Calculated properties

| formula | theory | remark | dissociation energy at 0 K [eV] |
|---|---|---|---|
| the gas-phase dissociation Ir(EtCp)2⁻ → Ir(EtCp) + EtCp⁻ | ωB97M-V//ωB97X-D3(BJ) | not checked against measurements | 3.43 |